KBe4AsSe3 (Amm2) by DFT-r2SCAN => heat of formation -0.80 eV per atom
ZnTlCl₄ (No. 147) by rev-vdW-DF2 => magnetic moment 0.00 μB/atom
Hg₃Pt₂Cs (No. 191) by r2SCAN+rVV10 => K0 72 GPa
KRbCl (No. 160) by r2SCAN+rVV10 => heat of formation -1.46 eV per atom
MgZnSe2 (I-42d) by DFT-r2SCAN => magnetic moment 0.00 μB/atom
Al₂RaSe₄ (No. 21) by HSEsol => heat of formation -1.37 eV per atom
MnCr₂WB₄ (No. 44), non-spin-polarized by DFT-PBE => elastic shear modulus 174 GPa, Young's modulus 440 GPa
KSbF6 (R-3) by DFT-r2SCAN => atomic volume 18.1 Å3/atom
CuKP (No. 194) by DFT-r2SCAN => heat of formation -0.33 eV per atom
TaCs₃S₄ (No. 217) by r2SCAN with spin-orbit coupling => r²SCAN band gap including spin–orbit coupling 3.08 eV
CsYMgTe3 (Cmcm) by DFT-HSE06 => theoretical direct band gap 2.58 eV
LiBe(CO3)F (Cc) by DFT-HSE06 => heat of formation -2.31 eV per atom
ZrPtH (P4/nmm) by DFT-PBEsol => magnetic moment 0.00 μB/atom
strontiofluorite (strontium difluoride) by DFT-HSE06 => theoretical direct band gap 9.06 eV, mass per unit volume 4.25 g/cc [measured: density = 4.25 g/cm³ (fluorite, directly measured, not X-ray density)]
Zn₃CdLa (No. 63) by DFT-r2SCAN => atomic volume 20.9 Å3/atom
NiHfSi (No. 62) by DFT-r2SCAN => elastic shear modulus 115 GPa, Young's modulus 285 GPa
KTl (Cmce) by DFT-r2SCAN => magnetic moment 0.00 μB/atom
Ba₃Fe₇O₁₅B (No. 146) by DFT-r2SCAN => theoretical direct band gap 1.94 eV
Rb2Ni3S4 (Fmmm) by DFT-r2SCAN => magnetic moment 0.00 μB/atom
CrCsF₅ (No. 62) by r2SCAN+rVV10 => elastic shear modulus 13 GPa, Young's modulus 33 GPa
Ti₈O (No. 164) by DFT-PBE => heat of formation -0.57 eV per atom
W₂TlRbO₈ (No. 15) by r2SCANh => atomic volume 13.3 Å3/atom
TlCuSO₅H (No. 11) by r2SCAN+rVV10 => current spin polarization P (maximized over direction) 0.0 %, maximal altermagnetic spin-splitting energy 0.00 eV, average altermagnetic (AM) splitting of opposite-spin bands 0.000 eV, energy of the lowest non-altermagnetic order relative to the lowest altermagnetic order -2.3 meV per magnetic atom
Cs₂FeO₅As (No. 12) by r2SCAN+U => atomic volume 21.8 Å3/atom